DFT results

Ti3TaCo12 (space group R-3m) by MACE-MPA-0 (machine-learned potential) => E_form -0.26 eV atom⁻¹
wurtzite MgSe by DFT-PBEsol => E_form -1.22 eV atom⁻¹; vs experiment: MgSe (rocksalt, Fm-3m): formation enthalpy = -272.3 kJ/mol (298 K)
LiCuH2 (space group I-42d) by MACE-MPA-0 (machine-learned potential) => E_form -0.23 eV atom⁻¹
ZrNb4C2N3 (space group R-3m) by DFT-PBEsol (remark: doubtful: it includes the strain energy of another functional's geometry) => E_form -1.04 eV atom⁻¹
WSO6 (space group P4212) by DFT-PBEsol => E_form -1.23 eV atom⁻¹
HgInSnO4 (space group Pmc21) by MACE-MPA-0 (machine-learned potential) => E_form -1.25 eV atom⁻¹
AuNi3Sn4 (space group Pmma) by DFT-PBEsol => E_form -0.27 eV atom⁻¹
Pb2ZrTiO6 (space group P4mm) by DFT-PBEsol => E_form -2.46 eV atom⁻¹
ordered Ta0.5Nb0.5WS4 (space group P1) by r²SCAN+D3(BJ) => E_form -1.13 eV atom⁻¹
ordered TiPtGe0.5Si0.5 (space group P-4m2) by DFT-r2SCAN => E_form -1.02 eV atom⁻¹
Co2RuPtCu4 (space group P4mm) by SevenNet-0 (machine-learned potential) => E_form 0.08 eV atom⁻¹
CuScCl2Br2 (space group Cm) by DFT (LDA) => E_form -1.65 eV atom⁻¹
TaNbCo4 (space group P-6m2), spins ferromagnetic by LAK (remark: doubtful: it includes the strain energy of another functional's geometry) => E_form -0.05 eV atom⁻¹
AgCuAl (space group I4mm) by PET-OMAD-S (machine-learned potential) => E_form -0.12 eV atom⁻¹
TiCr3O6 (space group R3) by DFT (LDA) (remark: doubtful: it includes the strain energy of another functional's geometry) => E_form -2.52 eV atom⁻¹
ordered HgS0.2Se0.6Te0.2 (space group Imm2) by DFT-r2SCAN => E_form -0.23 eV atom⁻¹
Pd3Ag3Sn2 (space group Pmm2) by MACE-MPA-0 (machine-learned potential) => E_form -0.25 eV atom⁻¹
CrTaO4 (space group Pmn21), spins ferromagnetic by DFT-PBEsol => E_form -2.35 eV atom⁻¹
VCrN2 (space group Pmm2) by PET-OMat-S (machine-learned potential) => E_form -0.94 eV atom⁻¹
TaZrW2 (space group P2/m) by SevenNet-0 (machine-learned potential) => E_form 0.04 eV atom⁻¹
CdZnGa4O8 (space group C2/m) by DFT-PBE => E_form -1.60 eV atom⁻¹
TiVSi2 (space group Pmmm) by DFT-PBE => E_form -0.41 eV atom⁻¹
Hg2AsCl (space group R3m) by PET-MAD-S 1.6 (machine-learned potential) => E_form -0.23 eV atom⁻¹
CaMgF4 (space group Cmc21) by DFT-PBEsol (remark: doubtful: it includes the strain energy of another functional's geometry) => E_form -3.69 eV atom⁻¹